HSE06 on r²SCAN+rVV10 geometries run on unsupported (101) nanosheet comprising 6 cationic layers of orthorhombic Pca21-Hf0.5Zr0.5O2, polar axis: c, ordering: alternate Hf and Zr planes, cell area: 37 Å², adsorbed per face: 3 H2O/cell, positive-to-negative face transfer: 1 H⁺/cell (remark: not checked against measurements; the bare film is only metastable) finished: energy change from the bare film (per cell, taking up H2O, negative if favorable) = -7.996 eV
HSE06 on r²SCAN+rVV10 geometries run on a free-standing (001) film of 6 cation layers cut from tetragonal (P42/nmc) ZrO2, indexed on a 3.6 × 3.6 × 5.2 Å cell, with 1 HF taken up on each face per 26 Å² cell (remark: not checked against measurements; the film left that phase as it relaxed, and what it became depends on the search; the bare film is only metastable) finished: energy change from the bare film (per HF taken up, negative if favorable) = -2.153 eV
HSE06 on r²SCAN+rVV10 geometries run on unsupported (011) nanosheet comprising 8 cationic layers of orthorhombic Pca21-HfO2, polar along c, 1 × (2 N in place of 3 O) on each face of the 37 Å² cell (remark: not checked against measurements; includes the effect of the field from its faces' net charge; the bare film is only metastable) finished: energy change from the bare film (per 3 O replaced by 2 N, taking up NH3 and giving off H2O, negative if favorable) = 3.612 eV